DFT results

DFT-r2SCAN gives 197Au Mössbauer spectroscopy of Bi6AuO12 in R-3, rhombohedral a quadrupole splitting (Au) of 0.22 mm/s, a field gradient Vzz (Au) of 2.11 ×10²¹ V/m² and a field gradient's asymmetry (Au) of 0.00.
DFT-r2SCAN predicts that 193Ir Mössbauer spectroscopy of Ni2RuIrAl4 in R-3m, rhombohedral has a quadrupole splitting (Ir) of 0.43 mm/s, a field gradient Vzz (Ir) of 2.76 ×10²¹ V/m² and a field gradient's asymmetry (Ir) of 0.00.
DFT-r2SCAN gives 193Ir Mössbauer spectroscopy of Sc3IrAg2 in Cmmm, orthorhombic a quadrupole splitting (Ir) of -0.16 mm/s, a field gradient Vzz (Ir) of -1.03 ×10²¹ V/m² and a field gradient's asymmetry (Ir) of 0.08.
DFT-r2SCAN gives the 193Ir Mössbauer spectrum of Ca2IrPtZn in Imm2 a quadrupole splitting (Ir) of -5.10 mm/s, a field gradient Vzz (Ir) of -31.9 ×10²¹ V/m² and a field gradient's asymmetry (Ir) of 0.48.
DFT-r2SCAN gives the 197Au Mössbauer spectrum of Mg4RhPd2Au in R-3m a quadrupole splitting (Au) of 0.25 mm/s, a field gradient Vzz (Au) of 2.35 ×10²¹ V/m² and a field gradient's asymmetry (Au) of 0.00.
DFT-r2SCAN predicts that 193Ir Mössbauer spectroscopy of SrIrCuAl5 in Imm2, orthorhombic has a quadrupole splitting (Ir) of 0.97 mm/s, a field gradient Vzz (Ir) of 6.14 ×10²¹ V/m² and a field gradient's asymmetry (Ir) of 0.39.
DFT-r2SCAN gives the 197Au Mössbauer spectrum of MnCuAu2 in Fm-3m a quadrupole splitting (Au) of -0.03 mm/s, a field gradient Vzz (Au) of -0.30 ×10²¹ V/m² and a field gradient's asymmetry (Au) of 0.00.
DFT-r2SCAN gives the 197Au Mössbauer spectrum of Ag2AuGa in Pnma a quadrupole splitting (Au) of 2.19 mm/s, a field gradient Vzz (Au) of 20.4 ×10²¹ V/m² and a field gradient's asymmetry (Au) of 0.26.
DFT-r2SCAN predicts that 193Ir Mössbauer spectroscopy of Hf4Rh5Ir in C2/m, monoclinic has a quadrupole splitting (Ir) of 3.88 mm/s, a field gradient Vzz (Ir) of 21.9 ×10²¹ V/m² and a field gradient's asymmetry (Ir) of 0.97.
DFT-r2SCAN predicts that the 197Au Mössbauer spectrum of Mn2Pd9Au in P4/mmm has a quadrupole splitting (Au) of 0.18 mm/s, a field gradient Vzz (Au) of 1.73 ×10²¹ V/m² and a field gradient's asymmetry (Au) of 0.00.
DFT-r2SCAN predicts that 193Ir Mössbauer spectroscopy of Y2IrGeSi in C2/m, monoclinic has a quadrupole splitting (Ir) of 2.11 mm/s, a field gradient Vzz (Ir) of 13.4 ×10²¹ V/m² and a field gradient's asymmetry (Ir) of 0.34.
DFT-r2SCAN gives 197Au Mössbauer spectroscopy of NbAuZn2 in P4/mmm, tetragonal a quadrupole splitting (Au) of 0.72 mm/s, a field gradient Vzz (Au) of 6.75 ×10²¹ V/m² and a field gradient's asymmetry (Au) of 0.00.
DFT-r2SCAN gives the 193Ir Mössbauer spectrum of MgIr2Sn in P4/mmm a quadrupole splitting (Ir) of -1.61 mm/s, a field gradient Vzz (Ir) of -10.4 ×10²¹ V/m² and a field gradient's asymmetry (Ir) of 0.00.
DFT-r2SCAN predicts that 197Au Mössbauer spectroscopy of Sc2AuAl in Amm2, orthorhombic has a quadrupole splitting (Au) of 3.41 mm/s, a field gradient Vzz (Au) of 31.9 ×10²¹ V/m² and a field gradient's asymmetry (Au) of 0.20.
r²SCAN+rVV10 gives 197Au Mössbauer spectroscopy of AuIn5Se8 in C2, monoclinic a quadrupole splitting (Au) of 0.55 mm/s, a field gradient Vzz (Au) of 5.05 ×10²¹ V/m² and a field gradient's asymmetry (Au) of 0.41.
DFT-r2SCAN gives 197Au Mössbauer spectroscopy of CuAuF6 in P21/c, monoclinic a quadrupole splitting (Au) of -1.29 mm/s, a field gradient Vzz (Au) of -12.1 ×10²¹ V/m² and a field gradient's asymmetry (Au) of 0.14.
DFT-r2SCAN predicts that 193Ir Mössbauer spectroscopy of Zr4IrAu in F-43m, cubic has a quadrupole splitting (Ir) of 6.04 mm/s, a field gradient Vzz (Ir) of 39.2 ×10²¹ V/m² and a field gradient's asymmetry (Ir) of 0.00.
DFT-r2SCAN predicts that 193Ir Mössbauer spectroscopy of IrPd2In4 in I4/mmm, tetragonal has a quadrupole splitting (Ir) of 0.16 mm/s, a field gradient Vzz (Ir) of 1.01 ×10²¹ V/m² and a field gradient's asymmetry (Ir) of 0.00.
DFT-r2SCAN gives 197Au Mössbauer spectroscopy of SrAuSi2 in P21/m, monoclinic a quadrupole splitting (Au) of 1.82 mm/s, a field gradient Vzz (Au) of 15.9 ×10²¹ V/m² and a field gradient's asymmetry (Au) of 0.71.
r²SCAN+rVV10 gives 197Au Mössbauer spectroscopy of La4AuSe3 in P2/c, monoclinic a quadrupole splitting (Au) of 0.95 mm/s, a field gradient Vzz (Au) of 8.84 ×10²¹ V/m² and a field gradient's asymmetry (Au) of 0.29.
DFT-r2SCAN predicts that 193Ir Mössbauer spectroscopy of Ac2IrHg in R-3m, rhombohedral has a quadrupole splitting (Ir) of -1.28 mm/s, a field gradient Vzz (Ir) of -8.32 ×10²¹ V/m² and a field gradient's asymmetry (Ir) of 0.00.
DFT-r2SCAN predicts that the 193Ir Mössbauer spectrum of Nb14RuIr in Cmmm has a quadrupole splitting (Ir) of 3.15 mm/s, a field gradient Vzz (Ir) of 20.0 ×10²¹ V/m² and a field gradient's asymmetry (Ir) of 0.38.
DFT-r2SCAN predicts that 197Au Mössbauer spectroscopy of CuAgAu2 in P4/mmm, tetragonal has a quadrupole splitting (Au) of 0.70 mm/s, a field gradient Vzz (Au) of 6.50 ×10²¹ V/m² and a field gradient's asymmetry (Au) of 0.34.
DFT-r2SCAN gives 193Ir Mössbauer spectroscopy of Y2IrSn4 in Amm2, orthorhombic a quadrupole splitting (Ir) of 0.71 mm/s, a field gradient Vzz (Ir) of 4.34 ×10²¹ V/m² and a field gradient's asymmetry (Ir) of 0.65.
r²SCAN+rVV10 gives 197Au Mössbauer spectroscopy of Bi2AuF12 in P-1, triclinic a quadrupole splitting (Au) of -2.57 mm/s, a field gradient Vzz (Au) of -24.1 ×10²¹ V/m² and a field gradient's asymmetry (Au) of 0.14.
r²SCAN+rVV10 gives the 197Au Mössbauer spectrum of Au(H5O2)(NO3)4·H2O in C2/c a quadrupole splitting (Au) of 0.25 mm/s, a field gradient Vzz (Au) of 2.11 ×10²¹ V/m² and a field gradient's asymmetry (Au) of 0.89.
DFT-r2SCAN predicts that 197Au Mössbauer spectroscopy of LiAuAl in P63/mmc, hexagonal has a quadrupole splitting (Au) of 1.71 mm/s, a field gradient Vzz (Au) of 16.1 ×10²¹ V/m² and a field gradient's asymmetry (Au) of 0.00.
DFT-r2SCAN gives 197Au Mössbauer spectroscopy of Sr2MgAu2 in Immm, orthorhombic a quadrupole splitting (Au) of 1.79 mm/s, a field gradient Vzz (Au) of 16.6 ×10²¹ V/m² and a field gradient's asymmetry (Au) of 0.31.
DFT-r2SCAN predicts that 197Au Mössbauer spectroscopy of Y3Mg3PdCuAu in P-6, hexagonal has a quadrupole splitting (Au) of 2.23 mm/s, a field gradient Vzz (Au) of 21.0 ×10²¹ V/m² and a field gradient's asymmetry (Au) of 0.00.
DFT-r2SCAN gives 197Au Mössbauer spectroscopy of Zr6AuTe2 in P-62m, hexagonal a quadrupole splitting (Au) of -0.80 mm/s, a field gradient Vzz (Au) of -7.59 ×10²¹ V/m² and a field gradient's asymmetry (Au) of 0.00.
DFT-r2SCAN predicts that 197Au Mössbauer spectroscopy of Sc4AuGa3 in Pmm2, orthorhombic has a quadrupole splitting (Au) of 2.59 mm/s, a field gradient Vzz (Au) of 24.0 ×10²¹ V/m² and a field gradient's asymmetry (Au) of 0.32.
DFT-r2SCAN predicts that 197Au Mössbauer spectroscopy of Zr3Mn2Au in P4/mmm, tetragonal has a quadrupole splitting (Au) of -2.47 mm/s, a field gradient Vzz (Au) of -23.2 ×10²¹ V/m² and a field gradient's asymmetry (Au) of 0.00.